With GGA-PBEsol, we obtain for dialuminum trisulfide in R3 a mh* (harmonic average over directions) of 1.367 mₑ.

Calculations on ordered RuGe0.25Si0.75 in R3 (ε_biax = +1.5% in the (11-20) plane) with HSEsol (remark: doubtful: the step to a band edge, which was taken from another method's bands, may not hold here) yield a computed E_gap of 0.56 eV.